gas-phase formation of SiHClI2 and BHCl2 from SiH2I2 and BCl3 via ligand exchange / ωB97X-D3(BJ) / new Si–Cl bond length in the first product 2.03 angstrom / Mayer bond order of the new Si-Cl bond in the first product 1.21 / Hirshfeld charge q(Si) in the first product 0.25 e / newly formed B–H bond distance in product 2 1.19 angstrom / Mayer's bond order for the new boron-hydrogen bond in the second-listed product 0.98 / Hirshfeld partial charge q(B) in the second product 0.16 e